DFT results

At the HSE03 level, HfOCl2 in R3m, no. 160 (at 0.5 GPa) shows a calculated direct band gap of 4.050 eV.